Calculated properties

Calculations on the reaction Ga(C2H5)3(g) + H* → Ga(C2H5)2* + C2H6(g) (exchange with a surface group; the molecule's C atom bonds to the surface group's H atom, and the rest of the molecule stays on the surface) at a surface N adatom on N-adatom 2×2 surface of AlN(0001), covered with H (1.00 nm² cell) with r2SCAN+rVV10 (remark: the saddle covers only a later part of the step) yield a zero-point-energy correction to the energy barrier from the initial state of the path of -0.11 eV and a ΔZPE of the transition state relative to the separated reactants of -0.08 eV.
Calculations on the reaction Ge-H* + AlMe3 → Ge-AlMe2* + CH4 (ligand exchange on a hydrogen-ended surface) on H-terminated Ge(111) with one H per top-layer Ge atom (1.25 nm² cell) with r2SCAN+rVV10 yield a ΔE$_{ZPE}$ of the intrinsic activation barrier (adsorbed state → TS) of 0.01 eV, a ΔZPE of the transition state relative to the separated reactants of 0.04 eV, a ZPE correction to the adsorption energy of the unreacted adsorbed state of 0.03 eV and a zero-point energy correction to the reaction energy from the separated reactants to the separated products of 0.10 eV.
With r2SCAN+rVV10, we obtain for the etch step CF4(g) → CF3 (on 1 O and 1 Ti) + F (on 1 Ti), with the surface's Ti-O parted (CF4 breaking its C-F bond) on clean anatase TiO$_{2}$ (001) slab (1.28 nm² cell) (remark: the saddle covers only a later part of the step; the surface is metastable, as it has a lower form) a change in zero-point energy from the adsorbed state to the transition state of -0.02 eV and a zero-point correction to the apparent activation barrier, measured from the separated reactants of 0.00 eV.
With r2SCAN+rVV10, we obtain for the reaction C2H5* + H* → C2H6(g) (recombinative desorption) at a threefold atom at the trench's edge and the dimer atom that it bears (Ga-C2H5 and As-H) on otherwise clean GaAs(001) with the β2(2×4) reconstruction (2.55 nm² cell) (remark: the surface rearranged as it relaxed) a zero-point correction to the activation barrier of -0.08 eV and a zero-point vibrational contribution to the energy of reaction to the separated products of 0.06 eV.
With r2SCAN+rVV10, we obtain for the etch step (*O)SiCl3 + HCl(g) → *OH + SiCl4(g) (HCl breaking the last Si-O back bond; once the site has reacted with 1 HCl) on α-quartz SiO2(0001) with 9.7 geminal silanols per nm² (1.44 nm² cell) a vibrational zero-point correction to ΔE‡ with respect to the pre-reaction adsorption complex of -0.07 eV, a ZPE(TS) − ZPE(separated reactants) of -0.01 eV, a zero-point energy correction to the adsorption energy prior to reaction of 0.06 eV and a zero-point energy correction to the reaction energy from separated reactants to separated products of 0.11 eV.
With r2SCAN+rVV10, we obtain for the reaction N-AlEt2* + NH3 + NH3 → N-AlEt(NH2)* + C2H6 + NH3 (co-reactant's ligand exchange; following N-H* + AlEt3 → N-AlEt2* + C2H6; the grafted Al is bonded to one N and two NH2 of the surface) on β-Si$_{3}$N$_{4}$(0001) (NH$_{2}$: 6.0/nm², NH: 6.0/nm²) (1.50 nm² cell) (remark: other bonds change too) a ΔZPE‡ relative to the adsorbed pre-reaction complex of -0.13 eV.
With r2SCAN+rVV10, we obtain for the etch step HF(g) → F (on 1 Zr) + H (on 1 O) (HF splitting its H-F bond, starting over Zr and O) on hydroxylated monoclinic ZrO$_{2}$($\bar{1}$11) with 2.3 terminal OH, 2.3 bridging OH and 2.3 H$_{2}$O per nm² (1.33 nm² cell) a vibrational zero-point correction to ΔE‡ with respect to the pre-reaction adsorption complex of -0.01 eV, a ZPE(TS) − ZPE(separated reactants) of 0.03 eV, a zero-point energy correction to the adsorption energy prior to reaction of 0.04 eV and a ZPE correction to the reaction energy (separated reactants → product) of 0.11 eV.
With r2SCAN+rVV10, we obtain for the reaction SiCl4 → SiCl3* + Cl* (dissociative adsorption) on Ir(111) surface, no adsorbates or surface termination groups (1.02 nm² cell) a ΔE$_{ZPE}$ of the intrinsic activation barrier (adsorbed state → TS) of 0.00 eV, a ΔZPE of the transition state relative to the separated reactants of -0.02 eV, a ZPE correction to the adsorption energy of the unreacted adsorbed state of -0.02 eV and a zero-point energy correction to the reaction energy from the separated reactants to the product of 0.00 eV.
Calculations on the etch step (*GeH)(*Si)2Si(OH) + HF(g) → (*GeH)(*Si)SiF(OH) + *SiH (HF breaking the Si-Si back bond) on Si$_{0.5}$Ge$_{0.5}$(100), OH-terminated Si and H-terminated Ge in each dimer, on alternate sides of the row (at a site where one Si atom starts bonded to O at 1.66, Si at 2.35, Si at 2.37, Ge at 2.47 Å, 1.22 nm² cell) with r2SCAN+rVV10 (remark: one random arrangement of the alloy) yield a change in zero-point energy from the adsorbed state to the transition state of -0.15 eV, a zero-point correction to the apparent activation barrier, measured from the separated reactants of -0.06 eV, a ZPE correction to the adsorption energy before reaction of 0.09 eV and a zero-point energy correction to the reaction energy, from separated reactants to product of 0.03 eV.
With r2SCAN+rVV10, we obtain for the etch step (*Si)SiF3 + HCl(g) → *SiH + SiClF3(g) (HCl breaking the last Si-Si back bond; once the site has reacted with 2 HF) on Si(110) surface with each topmost Si atom bonded to one H atom (1.25 nm² cell) a vibrational zero-point correction to ΔE‡ with respect to the pre-reaction adsorption complex of -0.10 eV, a ZPE(TS) − ZPE(separated reactants) of -0.07 eV and a zero-point energy correction to the adsorption energy prior to reaction of 0.03 eV.
With r2SCAN+rVV10, we obtain for the ligand transfer F* + Si(CH3)4 → CH3* + SiF(CH3)3, which hands CH3 to a top Pb atom (originally bonded to 7 F) on (111) face of β-PbF$_{2}$ (1.35 nm² cell) a change in zero-point energy from the adsorbed state to the transition state of -0.02 eV, a zero-point correction to the apparent activation barrier, measured from the separated reactants of -0.02 eV and a ZPE correction to the adsorption energy before reaction of 0 eV.
Calculations on the reaction SiH2(NEt2)2 → SiH2(NEt2)* + NEt2* (dissociative adsorption) on bare HfO$_{2}$($\bar{1}$11) in the monoclinic phase (1.31 nm² cell) with r2SCAN+rVV10 yield a ΔE$_{ZPE}$ of the intrinsic activation barrier (adsorbed state → TS) of -0.03 eV, a ΔZPE of the transition state relative to the separated reactants of 0.00 eV, a ZPE correction to the adsorption energy of the unreacted adsorbed state of 0.03 eV and a zero-point energy correction to the reaction energy from the separated reactants to the product of 0.01 eV.
With r2SCAN+rVV10, we obtain for the ligand transfer F* + BF2Cl → Cl* + BF3, which hands Cl to a top Li atom (originally bonded to 5 F) on LiF (100) (1.18 nm² cell) (remark: the saddle may be that of another motion) a change in zero-point energy from the adsorbed state to the transition state of 0.01 eV and a zero-point correction to the apparent activation barrier, measured from the separated reactants of 0.02 eV.
With r2SCAN+rVV10, we obtain for the reaction O-H* + O-Zr(C5H5)(NMe2)2* → (O)2Zr(C5H5)(NMe2)* + HNMe2 (later ligand exchange; following O-H* + ZrCp(NMe2)3 → O-Zr(C5H5)(NMe2)2* + HNMe2; the grafted Zr is bonded to one O and one OH of the surface) on hydroxylated (0001) slab of hexagonal La$_{2}$O$_{3}$ bearing 10.0 OH per square nanometer of surface (1.20 nm² cell) (remark: other bonds change too) a zero-point-energy correction to the energy barrier from the initial state of the path of -0.09 eV.
With r2SCAN+rVV10, we obtain for the reaction NH2(g) + H* → NH3(g) (abstraction by a radical) at a surface N adatom on N-adatom 2×2 surface of InN(0001), covered with H (1.30 nm² cell) (remark: the surface has already gained unpaired spins) a ΔE$_{ZPE}$ of the intrinsic activation barrier (adsorbed state → TS) of -0.12 eV and a ZPE correction to the adsorption energy of the unreacted adsorbed state of 0.19 eV.
With r2SCAN+rVV10, we obtain for the reaction MeOH → OMe* + H* (dissociative adsorption) on W(110), with half a layer of O in threefold hollows (2×1) (1.13 nm² cell) a ΔE$_{ZPE}$ of the intrinsic activation barrier (adsorbed state → TS) of -0.14 eV, a ΔZPE of the transition state relative to the separated reactants of -0.07 eV, a ZPE correction to the adsorption energy of the unreacted adsorbed state of 0.08 eV and a zero-point energy correction to the reaction energy from the separated reactants to the product of 0.04 eV.
With r2SCAN+rVV10, we obtain for the ligand transfer F* + HfCl4 → Cl* + HfFCl3, which hands Cl to a top Zn atom (originally bonded to 4 F and 1 O) on fluorinated hexagonal wurtzite (P6_3mc) ZnO(10$\bar{1}$0) with 11.9 F/nm² (1.34 nm² cell) (remark: the saddle may be that of another motion; the surface is metastable, as it has a lower form) a change in zero-point energy from the adsorbed state to the transition state of -0.01 eV and a zero-point correction to the apparent activation barrier, measured from the separated reactants of 0.02 eV.
With r2SCAN+rVV10, we obtain for the reaction O-H* + Ga(NMe2)3 → O-Ga(NMe2)2* + HNMe2 (first ligand exchange) on α-Al$_{2}$O$_{3}$(0001) bearing 15.3 bridging OH per nm² (hydroxylated) (1.37 nm² cell) a ΔZPE‡ relative to the adsorbed pre-reaction complex of 0.00 eV, a zero-point energy of the transition state relative to that of the isolated reactants of 0.03 eV and a ZPE correction to the pre-reaction adsorption energy of 0.03 eV.
With r2SCAN+rVV10, we obtain for the etch step *Ga + *NH + HF(g) + HF(g) → *Ga-F + *NH-H + HF(g) (HF splitting its H-F bond over Ga and NH, with a second HF as the proton's relay) on GaN(10$\bar{1}$0) with coadsorbed NH$_{2}$ (one on each surface Ga) and H (one on each surface N) (0.99 nm² cell) (remark: other bonds change too; the saddle covers only a later part of the step; the saddle may be that of another motion) a zero-point correction to the activation barrier (from the start of the path) of 0.01 eV and a ZPE(TS) − ZPE(separated reactants) of 0.20 eV.
With r2SCAN+rVV10, we obtain for the reaction Bi (adatom) + Si (top layer) → Bi (top layer) + Si (adatom) (an adatom's exchange into the top layer) on clean Si$_{0.75}$Ge$_{0.25}$(001)-(2×1), coherently strained to the Si lattice constant (−1.0%) (2.36 nm² cell) (remark: one random arrangement of the alloy) a zero-point correction to the activation barrier of -0.03 eV and a zero-point correction to ΔE$_{rxn}$ of -0.01 eV.
With r2SCAN+rVV10, we obtain for the reaction MoOCl4 → MoOCl3* + Cl* (dissociative adsorption) on bare Pt(111) (1.07 nm² cell) (remark: its electronic state is in doubt; the path was followed in a higher electronic state; the saddle covers only a later part of the step) a zero-point-energy correction to the energy barrier from the initial state of the path of -0.01 eV.
Calculations on the etch step SOCl2(g) → Cl (on 2 In) + SOCl (on 1 In and 1 O), with the surface's In-O parted (SOCl2 breaking its S-Cl bond) on adsorbate-free bixbyite In$_{2}$O$_{3}$(111) (1.78 nm² cell) with r2SCAN+rVV10 yield a vibrational zero-point correction to ΔE‡ with respect to the pre-reaction adsorption complex of -0.02 eV, a ZPE(TS) − ZPE(separated reactants) of 0.00 eV, a zero-point energy correction to the adsorption energy prior to reaction of 0.02 eV and a ZPE correction to the reaction energy (separated reactants → product) of 0.04 eV.
With r2SCAN+rVV10, we obtain for the reaction SiMe3* → SiMe2* + Me* (further dissociation; following SiMe3(NMe2) → SiMe3* + NMe2*; the grafted Si is bonded to one Rh of the surface) on bare Rh(111) (0.99 nm² cell) (remark: r2SCAN+rVV10's magnetism here may be an artefact) a zero-point correction to the activation barrier of -0.02 eV and a zero-point correction to ΔE$_{rxn}$ of -0.03 eV.
Calculations on the reaction H(g) + F* → HF(g) (abstraction by a radical) at a surface C atom on diamond (110) face with all other surface sites capped by H atoms (a neighbouring C bears H, 1.07 nm² cell) with r2SCAN+rVV10 yield a ΔE$_{ZPE}$ of the intrinsic activation barrier (adsorbed state → TS) of -0.01 eV, a ΔZPE of the transition state relative to the separated reactants of 0.01 eV, a ZPE correction to the adsorption energy of the unreacted adsorbed state of 0.02 eV and a zero-point energy correction to the reaction energy from the separated reactants to the separated products of 0.15 eV.
Calculations on the reaction In (adatom) + Si (top layer) → In (top layer) + Si (adatom) (an adatom's exchange into the top layer) on 2×1-reconstructed clean Si(001) surface at +3.0% biaxial in-plane strain (2.51 nm² cell) with r2SCAN+rVV10 (remark: a bare dimer is flat rather than buckled in some state; a structure isn't fully relaxed; its electronic state is in doubt; on this stretched face a flat dimer may be lower) yield a zero-point correction to the activation barrier of -0.02 eV.
With r2SCAN+rVV10, we obtain for the reaction WF6 → WF5* + F* (dissociative adsorption) on bare TiN(100) (1.16 nm² cell) (remark: its electronic state is in doubt) a ΔE$_{ZPE}$ of the intrinsic activation barrier (adsorbed state → TS) of -0.02 eV, a ΔZPE of the transition state relative to the separated reactants of 0.00 eV and a ZPE correction to the adsorption energy of the unreacted adsorbed state of 0.02 eV.
With r2SCAN+rVV10, we obtain for the etch step *Ge + *OH + HCl(g) → *Ge-Cl + H2O(g) (HCl turning OH into H2O; once the site has reacted with 1 HCl) on bare (110) surface of rutile GeO$_{2}$ (1.07 nm² cell) (remark: sensitive to the slab's thickness) a vibrational zero-point correction to ΔE‡ with respect to the pre-reaction adsorption complex of -0.05 eV, a ZPE(TS) − ZPE(separated reactants) of 0.01 eV, a zero-point energy correction to the adsorption energy prior to reaction of 0.06 eV and a zero-point energy correction to the reaction energy from separated reactants to separated products of 0.02 eV.
Calculations on the etch step *Ti + *OH + HF(g) + NH3(g) → *Ti-F + H2O(g) + NH3(g) (HF turning OH into H2O, with NH3 as the proton's relay, with its F going to Ti) on hydroxylated SrO-ended tetragonal SrTiO$_{3}$(001) slab, 3.3 nm⁻² OH bridging two Sr plus 3.3 nm⁻² lattice OH (1.21 nm² cell) with r2SCAN+rVV10 (remark: the saddle covers only a later part of the step; the surface is metastable, as it has a lower form) yield a zero-point energy (ZPE) contribution to the barrier height, relative to the path's starting point of -0.04 eV and a zero-point correction to the apparent activation barrier, measured from the separated reactants of 0.20 eV.
With r2SCAN+rVV10, we obtain for the ligand transfer F* + AlH(CH3)2 → H* + AlF(CH3)2, which hands H to a top Hf atom (originally bonded to 6 F) on HfF$_{4}$ (100) (1.52 nm² cell) a change in zero-point energy from the adsorbed state to the transition state of -0.03 eV, a zero-point correction to the apparent activation barrier, measured from the separated reactants of 0.09 eV, a ZPE correction to the adsorption energy before reaction of 0.12 eV and a zero-point energy correction to the reaction energy, from separated reactants to separated products of 0.01 eV.